Calculated properties

Compound; Space group; Case; Theory; Remark; Result
monoclinic hafnia; #14; Ta–La complex (Ta_Hf–La_Hf), charge -1, spin 1/2, about C1 symmetry, nucleus: O with 1 Ta at 2.04 Å and 2 Hf at 2.08 to 2.13 Å, 2.04 Å from the atom with the most spin; DFT-HSE06; the sign means little, as η is near 1; "eQV_zz/h at the ¹⁷O nucleus -1.80 MHz; asymmetry parameter η 0.95"
cubic indium(III) oxide; -; F–Zn complex (F_i–Zn_In), charge -1, spin 1/2, on the In site with 6 O at a mean 2.18 Å, about C1 symmetry, nucleus: O with 3 In at 2.11 to 2.17 Å and 1 Zn at 2.28 Å, 2.63 Å from the atom with the most spin; DD-PBE0 on HSE06 geometries; the sign means little, as η is near 1; eQV_zz/h at the ¹⁷O nucleus 1.35 MHz
theta-Al2O3; C2/m; Si on Al's site next to interstitial H, charge +1, spin 1/2, on the Al site with 4 O at a mean 1.77 Å, about C1 symmetry, nucleus: O with 1 H at 1.41 Å and 3 Al at 1.80 to 1.94 Å, 1.41 Å from the atom with the most spin; DFT-HSE06; "this charge is never the stable one; the sign means little, as η is near 1"; "eQV_zz/h at the ¹⁷O nucleus 0.97 MHz; asymmetry parameter η 0.97"
ordered Hf0.5Zr0.5O2; #7; Y atom occupying a Zr lattice site, polar orthorhombic phase, Hf and Zr in alternate (001) planes, charge +1, spin 1, about C1 symmetry, nucleus: O with 2 Zr at 2.07 to 2.15 Å and 1 Hf at 2.16 Å, 2.58 Å from the atom with the most spin; DD-PBE0 on HSE06 geometries; "a lower, rearranged state exists; the sign means little, as η is near 1"; eQV_zz/h at the ¹⁷O nucleus 0.98 MHz
monoclinic ZrO2; P21/c; Mg on Zr's site next to Si on Zr's site, charge -1, spin 1/2, about C1 symmetry, nucleus: O with 3 Zr at 2.09 to 2.17 Å, 2.71 Å from the atom with the most spin; r2SCAN on HSE06 geometries; this charge is never the stable one; "eQV_zz/h at the ¹⁷O nucleus 1.08 MHz; N↑ − N↓ in the atom's Voronoi cell 0.046 electrons"
monoclinic gallium(III) oxide; -; Li–In complex (Li_Ga–In_Ga), charge -1, spin 1/2, on the Ga site with 4 O at a mean 1.84 Å and the Ga site with 6 O at a mean 2.00 Å, about C1 symmetry, nucleus: O with 3 Ga at 1.85 to 1.95 Å, 2.76 Å from the atom with the most spin; r2SCAN on HSE06 geometries; -; "eQV_zz/h at the ¹⁷O nucleus 6.94 MHz; N↑ − N↓ in the atom's Voronoi cell 0.017 electrons"
HfSiO4; I41/amd; La on Hf's site next to La on Hf's site, charge -1, spin 1/2, about C2h symmetry, nucleus: O with 1 Si at 1.62 Å, 1 Hf at 2.11 Å and 1 La at 2.45 Å, 2.98 Å from the atom with the most spin, mean of 4 alike; r2SCAN on HSE06 geometries; -; "eQV_zz/h at the ¹⁷O nucleus -3.61 MHz; N↑ − N↓ in the atom's Voronoi cell 0.011 electrons"
4H-silicon carbide; -; O–Be complex (O_i–Be_Si), 4H polytype, charge -1, spin 1/2, on the quasi-cubic site of Si, about Cs symmetry, nucleus: O with 1 C at 1.36 Å, 1 Si at 1.67 Å and 1 Be at 1.78 Å, part of the defect, 1.36 Å from the atom with the most spin; r2SCAN on HSE06 geometries; -; "eQV_zz/h at the ¹⁷O nucleus 8.21 MHz; N↑ − N↓ in the atom's Voronoi cell 0.084 electrons"